Relaxed structures from a DFT study of interstitial N at the C core of the 90° Shockley partial in SiC (F-43m)

They can include metastable forms and reference structures, such as a clean host or a free molecule. Learned potentials proposed many of the starting structures, and made any amorphous part.

The defect in the perfect supercell (C288NSi288, charge +3), relaxed in r2SCAN:
577
Lattice="16.0065 -15.0911 0 16.0065 15.0911 0 0 0 12.3218" pbc="T T T"
C 16.006 -13.203 0
Si 17.785 -12.576 0
C 12.449 -10.689 0
C 17.784 -10.689 0
Si 14.226 -10.06 0
Si 19.557 -10.066 0.002
C 8.893 -8.173 0
C 14.228 -8.175 -0.001
C 19.559 -8.174 0
Si 21.326 -7.551 0.005
Si 10.671 -7.545 0
Si 16.001 -7.548 0.001
C 10.672 -5.659 0
Si 7.119 -5.03 0
Si 12.447 -5.032 0
Si 17.774 -5.027 0.002
Si 23.072 -5.007 0.003
C 28.459 -3.16 0
C 7.115 -3.143 0
C 12.449 -3.146 0
C 23.109 -3.135 0
Si 3.567 -2.512 0
Si 8.893 -2.518 0
Si 14.224 -2.518 0
Si 19.55 -2.512 0.002
Si 24.869 -2.47 0.001
C 3.559 -0.626 0
C 8.892 -0.629 0
C 14.228 -0.633 0
C 24.89 -0.609 0
C 30.235 -0.625 0
Si 0.009 0.006 0
Si 5.338 -0.001 0
Si 10.671 -0.01 0
Si 16.003 -0.002 0
Si 21.334 0.01 0
Si 26.677 0.012 0
C 5.335 1.89 0
C 10.671 1.881 0
C 16.007 1.884 0
C 21.34 1.889 -0.001
C 26.676 1.889 0
Si 12.454 2.492 0
Si 17.785 2.514 0
Si 23.116 2.526 0
Si 28.456 2.52 0
C 12.454 4.386 0.001
C 17.787 4.401 0
C 23.119 4.406 0
Si 8.885 4.999 -0.001
Si 14.239 5.014 0.001
Si 19.567 5.032 0
Si 24.899 5.035 0
C 14.236 6.911 0.001
C 19.566 6.918 0
Si 10.738 7.242 0.003
Si 16.027 7.542 0.001
Si 21.347 7.548 0
C 11.193 9.074 0.004
C 16.024 9.433 0.001
C 21.346 9.434 0
Si 12.767 10.105 0.001
Si 17.81 10.064 0
C 17.792 11.95 0
Si 14.258 12.597 0
Si 15.118 -12.574 1.541
C 15.116 -10.69 1.54
C 20.451 -10.688 1.54
Si 11.56 -10.058 1.54
Si 16.891 -10.063 1.541
C 11.56 -8.174 1.54
C 16.892 -8.176 1.54
C 22.229 -8.17 1.536
Si 8.005 -7.543 1.54
Si 13.336 -7.546 1.54
Si 18.663 -7.549 1.543
C 8.005 -5.658 1.54
C 13.339 -5.661 1.539
C 18.665 -5.661 1.539
Si 9.783 -5.031 1.54
Si 15.112 -5.032 1.54
Si 20.424 -5.023 1.544
C 4.45 -3.142 1.541
C 9.782 -3.144 1.54
C 15.116 -3.147 1.539
C 20.446 -3.143 1.539
Si 6.229 -2.515 1.54
Si 11.559 -2.519 1.541
Si 16.888 -2.515 1.541
Si 22.214 -2.498 1.547
C 0.892 -0.626 1.541
C 6.225 -0.627 1.54
C 11.56 -0.631 1.541
C 16.895 -0.631 1.539
C 22.226 -0.622 1.541
C 27.566 -0.63 1.537
Si 2.673 0.002 1.541
Si 8.003 -0.005 1.54
Si 13.339 -0.009 1.541
Si 18.669 0.001 1.54
Si 23.999 0.023 1.543
Si 29.349 0.007 1.542
C 2.668 1.888 1.54
C 8.001 1.888 1.54
C 13.341 1.879 1.543
C 18.674 1.884 1.539
C 24.006 1.897 1.54
C 29.344 1.887 1.54
Si 4.445 2.512 1.541
Si 9.78 2.498 1.542
Si 15.12 2.507 1.542
Si 20.451 2.52 1.54
Si 25.787 2.524 1.54
C 9.782 4.396 1.542
C 15.12 4.397 1.542
C 20.453 4.403 1.54
C 25.788 4.404 1.54
Si 6.217 5.025 1.543
Si 16.903 5.026 1.541
Si 22.232 5.036 1.54
C 16.901 6.915 1.542
C 22.233 6.919 1.54
Si 18.685 7.546 1.542
C 18.683 9.433 1.543
Si 20.463 10.063 1.541
C 15.127 11.949 1.543
Si 16.914 12.584 1.542
C 23.932 -5.658 1.564
C 25.764 -3.079 1.561
Si 27.576 -2.504 1.554
Si 11.577 4.964 1.564
C 11.592 6.863 1.585
Si 7.995 7.537 1.555
Si 13.38 7.519 1.556
C 13.402 9.42 1.585
Si 15.188 10.069 1.565
Si 25.6 -4.9 1.746
C 16.006 -13.205 3.08
Si 17.784 -12.577 3.081
C 12.449 -10.689 3.08
C 17.783 -10.69 3.08
Si 14.226 -10.061 3.081
Si 19.557 -10.065 3.081
C 8.894 -8.173 3.08
C 14.226 -8.176 3.08
C 19.559 -8.175 3.08
Si 10.671 -7.544 3.08
Si 15.999 -7.548 3.08
Si 21.327 -7.55 3.083
C 10.673 -5.659 3.08
C 16.003 -5.661 3.08
C 21.312 -5.659 3.089
Si 7.119 -5.029 3.081
Si 12.449 -5.032 3.08
Si 17.77 -5.029 3.081
Si 23.06 -5.016 3.118
C 7.116 -3.142 3.081
C 12.45 -3.146 3.08
C 17.781 -3.145 3.08
C 23.106 -3.134 3.087
C 28.456 -3.141 3.083
Si 3.565 -2.513 3.082
Si 8.893 -2.517 3.081
Si 14.225 -2.519 3.08
Si 19.55 -2.509 3.081
Si 24.87 -2.462 3.117
C 3.558 -0.627 3.081
C 8.892 -0.628 3.081
C 14.229 -0.633 3.081
C 19.56 -0.628 3.08
C 24.889 -0.602 3.087
C 30.234 -0.628 3.08
Si 0.004 0.003 3.082
Si 5.337 -0.001 3.081
Si 10.671 -0.008 3.081
Si 16.004 -0.003 3.08
Si 21.333 0.011 3.081
Si 26.678 0.013 3.083
C 5.335 1.888 3.081
C 10.672 1.883 3.082
C 16.008 1.883 3.081
C 21.34 1.891 3.08
C 26.677 1.89 3.08
Si 7.111 2.51 3.082
Si 12.455 2.493 3.088
Si 17.786 2.513 3.08
Si 23.116 2.527 3.081
Si 28.456 2.52 3.081
C 7.112 4.405 3.08
C 12.461 4.382 3.097
C 17.788 4.399 3.081
C 23.12 4.407 3.08
Si 8.888 5.019 3.085
Si 14.241 5.016 3.088
Si 19.567 5.032 3.081
Si 24.899 5.035 3.08
C 8.888 6.918 3.083
C 14.241 6.907 3.093
C 19.567 6.917 3.081
Si 10.66 7.533 3.091
Si 16.026 7.539 3.088
Si 21.347 7.548 3.081
C 10.658 9.439 3.067
C 16.03 9.427 3.098
C 21.346 9.434 3.081
Si 12.459 10.076 3.09
Si 17.809 10.063 3.088
C 17.79 11.948 3.083
Si 14.239 12.584 3.085
Si 15.117 -12.575 4.621
C 15.116 -10.69 4.621
C 20.451 -10.689 4.62
Si 11.56 -10.058 4.621
Si 16.891 -10.063 4.62
C 11.56 -8.174 4.621
C 16.892 -8.176 4.62
C 22.226 -8.171 4.622
Si 8.006 -7.543 4.62
Si 13.336 -7.546 4.621
Si 18.662 -7.549 4.619
Si 23.999 -7.548 4.625
C 8.006 -5.658 4.62
C 13.339 -5.661 4.621
C 18.662 -5.661 4.624
C 23.997 -5.655 4.624
Si 9.783 -5.031 4.62
Si 15.111 -5.032 4.621
Si 20.422 -5.023 4.627
Si 25.774 -5.019 4.641
C 4.449 -3.142 4.622
C 9.783 -3.144 4.621
C 15.116 -3.147 4.621
C 20.443 -3.142 4.624
C 25.781 -3.136 4.623
Si 6.229 -2.515 4.621
Si 11.559 -2.519 4.621
Si 16.887 -2.515 4.62
Si 22.212 -2.497 4.625
Si 27.567 -2.503 4.625
C 0.889 -0.629 4.621
C 6.225 -0.627 4.621
C 11.561 -0.631 4.621
C 16.895 -0.631 4.621
C 22.224 -0.62 4.622
C 27.564 -0.626 4.62
Si 2.67 0 4.621
Si 8.003 -0.002 4.621
Si 13.339 -0.009 4.622
Si 18.668 0.001 4.62
Si 23.998 0.024 4.627
Si 29.348 0.006 4.622
C 2.667 1.887 4.621
C 8.002 1.89 4.622
C 13.343 1.879 4.625
C 18.675 1.885 4.621
C 24.006 1.898 4.622
C 29.344 1.887 4.621
Si 4.444 2.512 4.621
Si 9.781 2.508 4.622
Si 15.121 2.508 4.623
Si 20.451 2.521 4.62
Si 25.787 2.524 4.621
C 9.781 4.403 4.622
C 15.123 4.396 4.625
C 20.454 4.404 4.62
C 25.788 4.404 4.62
Si 6.218 5.026 4.621
Si 11.562 5.022 4.625
Si 16.904 5.026 4.623
Si 22.232 5.037 4.62
C 11.559 6.92 4.621
C 16.903 6.913 4.625
C 22.233 6.92 4.62
Si 13.345 7.542 4.625
Si 18.685 7.545 4.623
C 13.333 9.431 4.621
C 18.683 9.431 4.625
Si 15.126 10.063 4.626
Si 20.463 10.063 4.623
C 15.118 11.946 4.622
Si 16.903 12.578 4.622
C 16.006 -13.205 6.161
Si 17.784 -12.578 6.16
C 12.449 -10.689 6.161
C 17.783 -10.69 6.161
Si 14.226 -10.061 6.161
Si 19.557 -10.066 6.159
C 8.894 -8.173 6.161
C 14.227 -8.175 6.161
C 19.559 -8.174 6.16
Si 10.671 -7.544 6.161
Si 16 -7.548 6.16
Si 21.326 -7.549 6.155
C 10.672 -5.659 6.161
C 16.005 -5.662 6.165
C 21.333 -5.658 6.178
Si 7.12 -5.029 6.161
Si 12.447 -5.032 6.161
Si 17.77 -5.027 6.158
Si 23.103 -5.016 6.155
C 7.116 -3.142 6.161
C 12.449 -3.146 6.161
C 17.779 -3.145 6.163
C 23.11 -3.137 6.159
C 28.452 -3.143 6.161
Si 3.563 -2.514 6.161
Si 8.894 -2.516 6.161
Si 14.224 -2.519 6.16
Si 19.546 -2.511 6.158
Si 24.887 -2.496 6.158
C 3.558 -0.627 6.161
C 8.893 -0.627 6.161
C 14.229 -0.634 6.161
C 19.56 -0.631 6.164
C 24.892 -0.62 6.16
C 30.233 -0.629 6.161
Si 0.003 0.002 6.161
Si 5.337 -0.001 6.161
Si 10.671 -0.005 6.161
Si 16.004 -0.003 6.16
Si 21.331 0.013 6.16
Si 26.675 0.011 6.16
C 5.335 1.889 6.161
C 10.672 1.886 6.161
C 16.009 1.882 6.161
C 21.339 1.891 6.161
C 26.676 1.889 6.161
Si 7.112 2.513 6.162
Si 12.451 2.507 6.161
Si 17.786 2.513 6.161
Si 23.115 2.529 6.16
Si 28.456 2.519 6.161
C 7.111 4.41 6.163
C 12.451 4.402 6.161
C 17.79 4.399 6.161
C 23.119 4.408 6.161
Si 8.89 5.025 6.162
Si 14.234 5.025 6.161
Si 19.568 5.032 6.161
Si 24.899 5.035 6.161
C 8.888 6.92 6.162
C 14.229 6.916 6.162
C 19.569 6.916 6.161
Si 10.669 7.54 6.162
Si 16.015 7.543 6.161
Si 21.348 7.548 6.161
C 10.662 9.432 6.164
C 16.007 9.43 6.162
C 21.349 9.434 6.161
Si 12.452 10.066 6.163
Si 17.794 10.062 6.161
C 17.787 11.947 6.161
Si 14.233 12.581 6.161
Si 15.117 -12.574 7.701
C 15.117 -10.689 7.701
C 20.451 -10.685 7.701
Si 11.56 -10.058 7.701
Si 16.892 -10.063 7.7
C 11.56 -8.174 7.701
C 16.895 -8.174 7.702
C 22.222 -8.154 7.707
Si 18.663 -7.551 7.694
Si 8.006 -7.543 7.701
Si 13.336 -7.546 7.701
C 8.006 -5.658 7.701
C 13.338 -5.661 7.702
C 18.676 -5.662 7.711
C 23.977 -5.657 7.703
Si 9.783 -5.031 7.701
Si 15.109 -5.031 7.701
Si 20.414 -5.016 7.671
Si 25.773 -5.018 7.683
C 20.448 -3.154 7.71
C 4.45 -3.142 7.7
C 9.782 -3.144 7.701
C 15.114 -3.146 7.701
C 25.777 -3.137 7.697
Si 6.229 -2.515 7.701
Si 11.559 -2.519 7.701
Si 16.884 -2.513 7.7
Si 22.213 -2.496 7.687
Si 27.567 -2.504 7.696
C 0.89 -0.628 7.701
C 6.226 -0.627 7.701
C 11.561 -0.631 7.7
C 16.893 -0.63 7.702
C 22.223 -0.622 7.699
C 27.563 -0.627 7.701
Si 2.671 0 7.701
Si 8.004 -0.003 7.701
Si 13.339 -0.008 7.699
Si 18.667 0.003 7.701
Si 23.997 0.023 7.691
Si 29.347 0.006 7.7
C 2.668 1.889 7.701
C 8.003 1.889 7.701
C 13.342 1.879 7.697
C 18.674 1.886 7.702
C 24.005 1.897 7.699
C 29.344 1.887 7.701
Si 4.445 2.512 7.701
Si 9.782 2.507 7.7
Si 15.121 2.508 7.699
Si 20.45 2.521 7.701
Si 25.787 2.523 7.7
C 9.782 4.402 7.701
C 15.123 4.396 7.697
C 20.454 4.403 7.702
C 25.788 4.404 7.701
Si 6.218 5.025 7.703
Si 11.563 5.021 7.698
Si 16.904 5.026 7.699
Si 22.232 5.037 7.701
C 11.56 6.92 7.703
C 16.903 6.913 7.697
C 22.233 6.92 7.702
Si 7.998 7.54 7.696
Si 13.346 7.542 7.699
Si 18.685 7.545 7.699
C 13.334 9.431 7.704
C 18.684 9.432 7.697
Si 15.126 10.063 7.698
Si 20.463 10.063 7.699
C 15.118 11.947 7.701
Si 16.903 12.579 7.7
C 16.007 -13.202 9.241
Si 17.786 -12.575 9.241
C 12.449 -10.69 9.241
C 17.787 -10.683 9.241
Si 14.226 -10.061 9.241
Si 19.562 -10.065 9.241
C 8.893 -8.173 9.242
C 14.228 -8.175 9.241
C 19.567 -8.156 9.242
Si 21.33 -7.574 9.238
Si 10.671 -7.545 9.241
Si 16 -7.547 9.241
C 10.671 -5.659 9.241
C 16.004 -5.661 9.241
N 21.315 -5.655 9.229
Si 7.119 -5.029 9.241
Si 12.447 -5.032 9.241
Si 17.766 -5.024 9.24
Si 23.071 -5.013 9.202
C 7.116 -3.143 9.241
C 12.449 -3.146 9.241
C 17.779 -3.144 9.241
C 23.089 -3.148 9.232
C 28.455 -3.142 9.239
Si 3.566 -2.513 9.24
Si 8.894 -2.518 9.241
Si 14.223 -2.518 9.241
Si 19.544 -2.506 9.239
Si 24.87 -2.466 9.203
C 3.559 -0.626 9.241
C 8.893 -0.629 9.241
C 14.228 -0.632 9.241
C 19.56 -0.63 9.241
C 24.883 -0.607 9.233
C 30.235 -0.627 9.242
Si 0.005 0.004 9.24
Si 5.338 -0.001 9.241
Si 10.671 -0.008 9.24
Si 16.003 -0.002 9.241
Si 21.333 0.011 9.24
Si 26.676 0.01 9.239
C 5.335 1.889 9.241
C 10.672 1.883 9.24
C 16.007 1.884 9.241
C 21.34 1.889 9.241
C 26.675 1.888 9.242
Si 7.112 2.509 9.24
Si 12.455 2.493 9.235
Si 17.785 2.515 9.241
Si 23.116 2.526 9.24
Si 28.456 2.519 9.241
C 7.112 4.406 9.241
C 12.461 4.383 9.227
C 17.787 4.401 9.241
C 23.119 4.406 9.241
Si 8.892 5.017 9.237
Si 14.242 5.016 9.235
Si 19.567 5.032 9.241
Si 24.899 5.035 9.241
C 8.889 6.917 9.239
C 14.242 6.908 9.231
C 19.567 6.918 9.241
Si 10.663 7.533 9.233
Si 16.026 7.539 9.235
Si 21.347 7.548 9.241
C 16.03 9.428 9.226
C 21.346 9.434 9.241
Si 12.458 10.077 9.234
Si 17.81 10.063 9.234
C 17.791 11.948 9.24
Si 14.239 12.584 9.237
C 10.654 9.44 9.255
Si 25.593 -4.896 10.571
C 23.908 -5.656 10.742
C 11.592 6.867 10.741
C 13.401 9.42 10.739
Si 15.118 -12.574 10.781
C 15.117 -10.689 10.781
C 20.451 -10.685 10.781
Si 11.56 -10.058 10.781
Si 16.892 -10.062 10.783
C 11.56 -8.174 10.781
C 16.895 -8.174 10.781
C 22.226 -8.153 10.777
Si 18.663 -7.551 10.787
Si 8.005 -7.543 10.782
Si 13.336 -7.546 10.781
C 8.005 -5.658 10.781
C 13.338 -5.66 10.781
C 18.678 -5.662 10.768
Si 9.782 -5.031 10.782
Si 15.11 -5.031 10.781
Si 20.416 -5.016 10.8
C 20.452 -3.155 10.768
C 4.45 -3.142 10.781
C 9.782 -3.144 10.781
C 15.115 -3.146 10.781
C 25.759 -3.076 10.757
Si 6.229 -2.516 10.781
Si 11.559 -2.519 10.781
Si 16.885 -2.513 10.782
Si 22.216 -2.498 10.781
Si 27.575 -2.504 10.767
C 0.892 -0.625 10.781
C 6.225 -0.627 10.781
C 11.56 -0.632 10.781
C 16.894 -0.63 10.781
C 22.225 -0.625 10.78
C 27.564 -0.631 10.784
Si 2.673 0.002 10.781
Si 8.003 -0.006 10.781
Si 13.338 -0.009 10.781
Si 18.667 0.003 10.781
Si 23.998 0.022 10.78
Si 29.349 0.007 10.779
C 2.669 1.89 10.781
C 8.002 1.887 10.781
C 13.341 1.879 10.78
C 18.674 1.886 10.781
C 24.005 1.895 10.781
C 29.344 1.887 10.782
Si 4.446 2.512 10.781
Si 9.781 2.497 10.78
Si 15.12 2.508 10.781
Si 20.45 2.52 10.781
Si 25.787 2.523 10.782
C 9.783 4.395 10.779
C 15.12 4.398 10.78
C 20.453 4.403 10.782
C 25.788 4.403 10.782
Si 6.217 5.024 10.776
Si 11.577 4.965 10.76
Si 16.903 5.027 10.781
Si 22.232 5.036 10.781
C 16.901 6.916 10.78
C 22.232 6.919 10.782
Si 8 7.536 10.765
Si 13.38 7.519 10.768
Si 18.685 7.546 10.781
C 18.683 9.433 10.78
Si 15.188 10.069 10.758
Si 20.464 10.063 10.781
C 15.127 11.95 10.779
Si 16.914 12.584 10.78
C 16.007 -5.661 12.318
C 21.322 -5.66 12.304
C 26.152 -5.308 12.311
C 17.782 -3.146 12.319
C 19.562 -0.633 12.318
Si 7.111 2.507 12.321
C 7.109 4.409 12.319
C 8.907 6.927 12.32
